DFT results

GGA-PBEsol gives a neutral magnesium antisite on the aluminum site in CaMgAl (C2/m) (pure-element reservoirs, 36-atom supercell) an E<sub>f</sub> of 0.3 eV.
SCAN+rVV10 gives the (11-20) surface of Mg<sub>3</sub>Pd (P6<sub>3</sub>/mmc) (6.9 Å thick layer) an electron work function of 4.0 eV.
HSE gives hafnium incorporated on the calcium sublattice in Ca<sub>2</sub>Zn<sub>3</sub>InGa<sub>4</sub> (C222) (1 in every 6 substituted) an electronic density of states near the Fermi level (within about 0.4 eV) of 0.210 states/eV per atom.
HSE predicts that ruthenium incorporated on the tantalum sublattice in LiBa<sub>3</sub>Ta<sub>2</sub>O<sub>9</sub> (P-3m1) (1 in every 6 substituted) has an electronic density of states near the Fermi level (within about 0.4 eV) of 0.057 states/eV per atom.
GGA-PBEsol gives the (100) surface of MnNi<sub>4</sub>Ge (C2/m) (11.2 Å thick layer) an electronic density of states near the Fermi level (within about 0.2 eV) of 0.894 states/eV per atom, a spin polarisation of the electronic states near the Fermi level of 1.31 % and a largest on-site spin moment of 2.983 μ_B.
r²SCAN predicts that iron incorporated on the vanadium sublattice (site 2 of 2) in V<sub>2</sub>Ir<sub>3</sub>Pt<sub>3</sub> (P-6m2) (1 in every 6 substituted) has a lattice parameter along the a axis of 5.478 Å, a c-axis length of 4.386 Å, a mean distance between the dopant and its 12 nearest neighbours of 2.731 Å and a per-atom volume change ΔV/V<sub>0</sub> of 0.177 %.
PET-OMAD-S (machine-learned potential) gives a neutral vacancy on the platinum sublattice (site 1 of 4) in Pt<sub>9</sub>ZnIn<sub>2</sub> (P4/mmm) (pure-element reservoirs, 24-atom supercell) an E<sub>f</sub> of 1.6 eV.
vdW-DF3-opt1 gives arsenic incorporated on the nitrogen sublattice in δ′-NbN (P6<sub>3</sub>/mmc) (1 in every 18 substituted) an energy of substitution of 5.9 eV.
GGA-PBEsol gives Al substituting for B (6-fold site) in IrB3 (P63/mmc) (1 in 54) an electronic density of states near the Fermi level (within about 0.4 eV) of 0.412 states/eV per atom.
HSE predicts that the (111) surface of Ni<sub>6</sub>BSn<sub>2</sub> (Fm-3m) (17.4 Å thick layer) has an electronic density of states near the Fermi level (within about 0.2 eV) of 0.444 states/eV per atom.
r²SCAN predicts that the (010) surface of LiVTiSe4 (Cm) (6.9 Å film) has an IP of 5.5 eV.
SevenNet-0 (machine-learned potential) predicts that oxygen incorporated on the sulfur sublattice (site 2 of 3) in In<sub>6</sub>TeS<sub>3</sub>Se<sub>2</sub> (P3m1) (1 in every 9 substituted) (remark: doubtful: it includes the strain energy of another functional's geometry) has an energy of substitution of -0.5 eV.